{"compound": "Pt_Ni in a-Ni₅₀Ta₅₀", "system": "mean over sites", "method": "RPBE on r2SCAN geometries", "remark": "not checked against measurements; a learned potential made the glass; only 2 sites gave a value; sites were chosen for an easy hop of the host's atom", "binding energy to a neighbouring Ni vacancy (positive if they attract) [eV]": 0.27, "barrier to hop into a neighbouring Ni vacancy [eV]": 1.60}
{"compound": "Bi_Ni in a-Ni₅₀Ta₅₀", "system": "mean over sites", "method": "DFT-r2SCAN", "remark": "not checked against measurements; a learned potential made the glass; only 2 sites gave a value; sites were chosen for an easy hop of the host's atom", "binding energy to a neighbouring Ni vacancy (positive if they attract) [eV]": 0.67}
{"compound": "Zn_Ni in a-Ni₅₅W₄₅", "system": "mean over sites", "method": "PBEsol on r2SCAN geometries", "remark": "not checked against measurements; a learned potential made the glass; only 1 site gave a value; sites were chosen for an easy hop of the host's atom", "binding energy to a neighbouring Ni vacancy (positive if they attract) [eV]": -0.34}